DFT results

crystal	case	functional	remark	result
Hf(NH$_{3}$)Br$_{3}$* → Hf(HBr)(NH$_{2}$)Br$_{2}$* on Hf/N-terminated HfN(100)	-	harmonic transition-state theory on rev-vdW-DF2	this method missed its lab check on barriers; a structure isn't fully relaxed; a bond is so stretched that an adsorbate may be little more than its pieces	log10(k$_{rev}$/s⁻¹) at 300 °C 7.4
substitutional Pd on the Ru site in amorphous Ru$_{72}$B$_{28}$	mean over sites	PBEsol on r²SCAN geometries	not checked against measurements; a learned potential made the glass	substitution energy relative to bulk Pd and bulk Ru 0.27 eV